## Li$_2$HAsS$_4$ (P1), at the lattice parameters of Li$_2$HPS$_4$
DFT (r2SCAN) results
remark: doubtful
average electron effective mass: 1.03 m_e

## anti-K2NiF4-type Ca$_4$Bi$_2$O, under biaxial strain of +4.5% in the (100) plane
GLLB-SC results
calculated band gap: 1.60 eV

## CuAlSe2 (Pmn21)
hybrid DFT (HSE06) results
remark: doubtful
calculated direct band gap: 0.959 eV
measured: CuAlSe2 (I-42d): band gap = 2.7 eV

## indium monoselenide (InSe) (I4/mmm)
DFT (PBEsol) results
cell volume per atom: 24.3 A^3/atom

## La2MoO6 (I-42m), at 3 GPa
DFT (PBEsol) results
energy at which optical absorption first reaches 10 per micrometre: 4.085 eV
reflectivity at 589 nm: 15.59 %
n at 589 nm: 2.305
589 nm extinction coefficient: 0.000
n at 193 nm: 2.131
193 nm extinction coefficient: 1.398

## CaAgAuSiTe3Se (P1)
DFT (r2SCAN) results
hole conductivity effective mass (directional harmonic mean): 0.546 m_e

## LuAu$_2$ (P6/mmm), under uniaxial strain of +1.2% in the [0001] direction
DFT (r2SCAN) results
calculated band gap: 0.00 eV

## Ti$_8$Ni (I4/mmm)
hybrid DFT (HSE06) results
calculated band gap: 0.00 eV

## Ni$_2$InCuSn$_4$ (P$\bar{3}$m1), at the lattice parameters of Ni$_2$PdCuSn$_4$
DFT (PBEsol) results
calculated band gap: 0.00 eV

## CoPd$_2$IrGe$_8$ (C2)
DFT-LDA results
density of states N(E) averaged over approximately E$_F$ ± 0.4 eV: 0.329 states/eV per atom

## Ba$_3$SrAu$_2$O (Cmme)
DFT (r2SCAN) results
remark: doubtful: it includes the strain energy of another functional's geometry
formation enthalpy: -1.25 eV per atom

## Pd2AgCu2In (P-6m2), at 12 GPa
WC results
density of states N(E) averaged over approximately E$_F$ ± 0.2 eV: 0.350 states/eV per atom

## Ru2NiAl3 (P4/mmm)
DFT (r2SCAN) results
reflectivity at 589 nm: 43.60 %
n at 589 nm: 2.222
589 nm extinction coefficient: 2.319
n at 193 nm: 2.255
193 nm extinction coefficient: 1.548

## nitrous oxide (N$_2$O) (Pnma)
DFT-LDA results
remark: doubtful
hole conductivity effective mass (directional harmonic mean): 4.085 m_e

## SrPtAs$_2$ (Cmcm)
DFT (r2SCAN) results
remark: doubtful: it includes the strain energy of another functional's geometry
formation enthalpy: -0.93 eV per atom

## AlB4N5 (Imm2)
DFT (r2SCAN) results
cell volume per atom: 6.7 A^3/atom

## Si$_{13}$C (Imm2), at 15 GPa
MACE-MPA-0 (machine-learned potential) results
cell volume per atom: 16.5 A^3/atom

## sodium chromite (NaCrO$_2$) (C2/m)
DFT (PBEsol) results
net magnetic moment μ: 0.00 Bohr magnetons per atom

## BaCaMnO$_4$ (I4mm), uniaxial ε_[001] = +1.5%, ε$_⊥$ = 0
r²SCAN-L results
maximum atom-resolved spin moment: 2.577 Bohr magnetons

## In5GaAl2N4As4 (Pm)
DFT (r2SCAN) results
ρ: 5.603 g/cm3
average nearest-neighbor distance ⟨d$_{NN}$⟩: 2.144 Å
unit-cell parameter a: 6.605 Å
lattice parameter b: 3.793 Å
c-axis length: 12.65 Å
∠(a, c) of the conventional cell: 99.90 °

## TaNbVWTe$_8$ (Cm), under biaxial strain of +1.5% in the (100) plane
DFT-LDA results
density of states N(E) averaged over approximately E$_F$ ± 0.4 eV: 0.614 states/eV per atom
spin polarisation in the vicinity of the Fermi level: -5.65 %
maximum atom-resolved spin moment: 1.141 Bohr magnetons

## CdSnTe2 (P4/mmm), on the lattice of PbSnTe2
DFT (PBEsol) results
density of states N(E) averaged over approximately E$_F$ ± 0.2 eV: 0.255 states/eV per atom
mean Fermi velocity ⟨v$_F$⟩: 5.913 10⁵ m/s

## Nb$_4$Mo$_3$Ni$_2$ (P$\bar{3}$m1), at the lattice parameters of Nb$_4$Mo$_3$Ru$_2$
r²SCAN+rVV10 results
density of states N(E) averaged over approximately E$_F$ ± 0.2 eV: 1.134 states/eV per atom

## CaCdPH (R$\bar{3}$m)
DFT (PBEsol) results
cell volume per atom: 18.3 A^3/atom